DFT results

Compound, Symmetry, Case, Method, Remark, Result
BaCu₂In, #166, -, DFT (PBEsol), -, electrical resistivity at 300 K 26.8 μΩ-cm
Li₃VSe₂Te₂, #35, -, LAK, doubtful: it includes the strain energy of another functional's geometry, E_f -0.89 eV/atom
Ba₂TlTaO₆, #225, uniaxial strain ε = +1.6% along [001], HSE06 hybrid DFT, -, mass density 8.394 g/cm3; mean nearest-neighbor separation 2.200 Å; shortest O–X distance (X in the first shell) 1.977 Å; largest O–ligand distance in the first coordination shell 2.280 Å; strain averaged over the two transverse directions -0.468 %
ordered Bi₂Te₁.₅S₁.₅, #31, -, r2SCAN+D4, -, orientationally averaged effective hole mass (harmonic average) 0.649 m_0
Na2AgCl3, Immm, -, r2SCAN meta-GGA, -, εs 7.2
cristobalite-type aluminum phosphate, #82, uniaxial strain ε = +2.25% along [100], GAM, -, calculated minimum direct band gap 5.407 eV
Fe2Si, P-3m1, +1% biaxial strain in the (0001) plane, HISS, doubtful, strain-induced change in total energy 2.773 meV atom⁻¹; mean in-plane stress (negative in compression) 3.644 GPa
Ta₂RhPd, #123, -, r2SCAN meta-GGA, -, DOS near EF (about ±0.2 eV) 0.750 states/eV per atom; average Fermi velocity 5.044 10⁵ m/s; Drude plasma energy ħω_p averaged over directions 6.328 eV; free-carrier plasma energy in the ab plane 6.472 eV; intraband plasma frequency ωp (E ∥ c) 6.030 eV; directionally averaged resistivity–mean free path product 7.281 10⁻¹⁶ Ω m²
HfPd₂Pt, #123, -, RPA@r2SCAN, -, enthalpy of mixing ΔH_mix from the Pm3̄m end members HfPd₃ and HfPt₃ -16.04 meV atom⁻¹
Sr₂Cu₂InSi, #99, in the unit cell of Sr₂Ir₂InSi, vdW-DF2, -, DOS near EF (about ±0.2 eV) 0.613 states/eV per atom
Sc2YAlN4, P3m1, -, SevenNet-l3i5 (machine-learned potential), -, atomic volume 14.2 Å³/atom
LiTaN₂, #166, -, DFT-LDA, -, calculated energy gap 1.13 eV